Computed values

Within LDA, NaLi2Ag3C6 (R32) is found to have a ΔHf of 0.52 eV atom⁻¹.

CaN6 (Fddd) was studied in SG4, where its ΔHf equals -0.19 eV atom⁻¹. As measured, it has a formation enthalpy of 3.5 kcal/mol, or 0.0217 eV/atom (298 K).

Ni3InSn2 (P6/mmm) was studied in r2SCAN, where its ΔHf equals -0.24 eV atom⁻¹.

Within RPA@r2SCAN, Tl2HSBr (P4mm) is found to have a ΔHf of -0.59 eV atom⁻¹.

Within HSE06, Ni3Zn3Si (R-3m) is found to have a ΔHf of -0.25 eV atom⁻¹.

ScHfN2 (R-3m) was studied in GAM, where its ΔHf equals -1.21 eV atom⁻¹.

CuPSe (Pmn2_1) was studied in MACE-MPA-0 (machine-learned potential), where its ΔHf equals 0.00 eV atom⁻¹.

YPtNi (Imma) was studied in HSE06, where its ΔHf equals -0.88 eV atom⁻¹.

Ca3Cu2O5 (Immm) was studied in MS1, where its ΔHf equals -2.11 eV atom⁻¹.

MnCoNiZn (F-43m) was studied in r2SCAN, where its ΔHf equals -0.17 eV atom⁻¹.

ZrAuCuIn (F-43m) was studied in LDA+SOC, where its ΔHf equals -0.39 eV atom⁻¹.

Within PET-OMAD-S+D3(BJ) (machine-learned potential), TlScS2 (P6_3/mmc) is found to have a ΔHf of -1.52 eV atom⁻¹.

Within LDA, chalcopyrite CuInTe2 (remark: doubtful: it includes the strain energy of another functional's geometry) is found to have a ΔHf of -0.21 eV atom⁻¹. When CuInTe2 (I-42d) is measured, the formation enthalpy is -107.1 kJ/mol.

Bi7SbSe12 (Pm) was studied in rVV10, where its ΔHf equals -0.34 eV atom⁻¹.

CaHfPt2Al (I-4m2) was studied in mBEEF, where its ΔHf equals -1.09 eV atom⁻¹.

CdPb3Se3Te (R3m) was studied in mBEEF, where its ΔHf equals -0.44 eV atom⁻¹.